DFT results

LAK on r2SCAN geometries predicts that an O atom (bonded to 2 Ga and 2 Zn; to 2 Ga and 1 Zn without the defect; 3.40 Å from the defect) at interstitial H (charge +1; as a hydroxyl; nearest metals Zn at 2.5 Å, In at 2.6 Å, Ga at 3.0 Å, In at 3.0 Å and In at 3.2 Å) in amorphous InGaZnO4 (remark: such values missed their lab check; a learned potential made the glass; includes a lasting rearrangement of the glass; the sign means little, as η is near 1) has a NQCC C_Q for ¹⁷O of -2.32 MHz.
rev-vdW-DF2//r2SCAN+rVV10 gives the reaction C4H7O* + H2 → butanal + H* at a full inhibitor layer of butanal (bound by butanal → C4H7O* + ½ H2; 4.0 per nm²) on pristine W(110) (simulation cell cross-section 1.48 nm²) (remark: r2SCAN+rVV10 missed its lab check on layers' densities and losses) an energy of the adsorbed products relative to the separated reactants of -0.84 eV, a reaction energy from the separated reactants to the separated products of 1.34 eV, a ΔE_r for non-interacting reactants going to non-interacting products, with the surface annealed of 1.12 eV and a desorption energy of the gaseous by-product of 2.17 eV.
RPBE//rev-vdW-DF2 predicts that the reaction CH3C* → CH3* + C* on Ru(0001) (remark: not checked against measurements) has a ΔE_r (each adsorbed species calculated separately) of 0.54 eV.
r2SCAN+rVV10 gives the reaction Al(CH3)* + 2 F* → Al vacancy + AlF2(CH3)(g) at a top Al atom (originally bonded to 5 F) on alpha-AlF3 (01-12), 5-fold coordinated site (1.92 nm^2 surface supercell) (remark: not checked against measurements; a state may be metastable) an E_des(etch product) of 4.56 eV.
transition-state theory on rev-vdW-DF2//r2SCAN+rVV10 gives the reaction Ru(tmm)(CO)3 → Ru(tmm)(CO)2* + CO (Ru(tmm)(CO)3 = tricarbonyl(trimethylenemethane)ruthenium) on dehydrated surface of amorphous SiO2 bearing strained, exposed Si centers and 1.4 free OH groups per square nanometer (in-plane cell area 1.45 nm², pressure of the gas 10 Pa) (remark: this method missed its lab check on sticking probabilities; a lower path may exist; one patch of a glass that a learned potential made; the slab has a lower form; with estimated vibrations) a log10 of the surface reaction rate constant relative to the adsorbed state, k in s⁻¹, T = 250 °C of -4.6.
B2GP-PLYP-D3(BJ)//ωB97X-D3(BJ) gives the gas-phase dissociation Ru(CO)4 → Ru(CO)3 + CO (remark: not checked against measurements) a bond dissociation energy at 0 K of 1.81 eV.
r2SCAN+rVV10 on rev-vdW-DF2 geometries gives Pd adatom on a free-standing 1H-TaS2 monolayer with a V_S2 column vacancy (top and bottom S of the same column missing) (remark: this method missed its lab check; noisy, as this method makes the sheet falsely magnetic) a binding energy at the global-minimum site with respect to the free atom, positive if bound of 5.18 eV, a ΔE_TS for atom permeation, referenced to the gas-phase atom of -3.91 eV, a relative energy of the deepest site (zero: adatom on pristine sheet) of -2.04 eV and an energy at the through-sheet saddle point with respect to an adatom on the defect-free sheet of -0.76 eV.
r2SCAN+rVV10 predicts that the band of the bend of OH bonded to two Al (the 2nd highest in wavenumber of 3 such; one mode per cell) at the reacting site before the step O-H* + Hf(MeCp)2Me(OMe) → O-Hf(MeCp)2(OMe)* + CH4 on OH-terminated α-Al2O3(0001) with 15.3 bridging OH nm⁻² (supercell cross-section 1.4 nm²) (remark: such values missed their lab check in r2SCAN+rVV10; less sure, as it couples to atoms that were held) has a harmonic normal-mode frequency of 808 cm-1 and a harmonic frequency of the deuterated isotopologue (D replacing H) of 637 cm-1.
DFT-PBEsol gives chlorine at a Σ7 (321)[-111] symmetrical tilt grain boundary in body-centered cubic molybdenum (boundary loaded with 1.08 solute atoms per nm²) (remark: the same calculation in r2SCAN missed its lab check) a minimum segregation energy over all sites, relative to the most stable bulk Mo site (negative if bound) of -1.96 eV.
r2SCAN-D4/SMD//B3LYP-D4 predicts that the formation of H2O and SiH(OH)2(OGeH3) from H2O2 and SiH(OH)2(GeH3) in aqueous solution (1 M in pure H2O, no dissociation, no explicit solvent waters) (remark: checked against only a few measurements) has a ΔG of reaction (25 °C) of -466.1 kJ/mol.
r2SCAN ΔSCF on r2SCAN+rVV10 geometries gives an N atom (bonded to 2 C and Si, and to Si of the surface; one of 2 alike) of intact adsorbed SiH2(NMe2)2 on bare Si(100) p(2×2) surface with tilted dimers (at a coverage of 0.85/nm²) (remark: not checked against measurements; partly dissociated, with a bond stretched by over 18%) a core-level N 1s binding-energy shift (relative to N bonded to 2 C and Si in gaseous SiH2(NMe2)2) of 0.39 eV, an initial-state part of the N 1s shift (relative to N bonded to 2 C and Si in gaseous SiH2(NMe2)2) of 2.71 eV and a final-state (screening) part of the N 1s shift (relative to N bonded to 2 C and Si in gaseous SiH2(NMe2)2) of -2.32 eV.
DFT-HSE06 predicts that La2Zn17 (R-3m) (r2SCAN structure) has a ρ₀λ product along a (constant mean free path approximation) of 22.3 ×10⁻¹⁶ Ω m², a c-axis ρ₀λ figure of merit in the constant-mean-free-path approximation of 20.8 ×10⁻¹⁶ Ω m² and a ρ×λ figure of merit (constant mean free path, from the isotropic average of the conductivity tensor) of 21.8 ×10⁻¹⁶ Ω m².
DFT-r2SCAN predicts that oxygen vacancy in amorphous In–Ga–Zn–O (In:Ga:Zn = 5:1:3) (remark: a learned potential made the glass; not checked against measurements) has a standard deviation over sites of the lowest single-hop vacancy migration barrier, charge +2 of 0.32 eV.
DFT-r2SCAN predicts that an O atom (bonded to 2 In and 2 Ga; to 1 In and 2 Ga without the defect; 3.30 Å from the defect) at interstitial H (charge -1; as H on metal; nearest metals In at 1.7 Å, Ga at 2.5 Å, Ga at 2.6 Å, Ga at 3.3 Å and Ga at 3.3 Å) in non-crystalline In–Ga–Zn oxide with [In]:[Ga]:[Zn] = 2:2:1 (remark: such values missed their lab check; a learned potential made the glass; the structure isn't a minimum in HSE06; usually not the lowest form at this charge) has a NQCC C_Q for ¹⁷O of -2.77 MHz and an asymmetry parameter of the nuclear quadrupole interaction of 0.29.
rev-vdW-DF2//r2SCAN+rVV10 gives the reaction CHO2* + H* → H2 + CO2* at a full inhibitor layer of HCOOH (bound by HCOOH + NH2* → CHO2* + NH3; 4.3 per nm²) on amorphous Si3N4 film surface with NH2 and NH site densities of 4.3 and 4.3 nm⁻², respectively (simulation cell cross-section 1.16 nm²) (remark: r2SCAN+rVV10 missed its lab check on layers' densities and losses; its edge-sharing tetrahedra may be unusually reactive; one patch of a glass that a learned potential made; the slab has a lower form) an activation barrier of 3.45 eV and an overall reaction energy to the desorbed, non-interacting products of 1.89 eV.
DFT-HSE06 predicts that a defect pair of an O monovacancy and Si incorporated on the Hf sublattice in m-hafnium dioxide (charge -1, spin 1/2, on the O site with 3 Hf at a mean 2.08 Å, about C1 symmetry, nucleus: Hf with 6 O at 2.02 to 2.27 Å and 1 Si at 2.75 Å, 2.75 Å from the atom with the most spin) (remark: the isotropic part lacks core polarization) has a Hf-177 isotropic HFCC of 43.2 MHz and a ¹⁷⁷Hf anisotropic hyperfine parameter b (A∥ = a + 2b) of 8.19 MHz.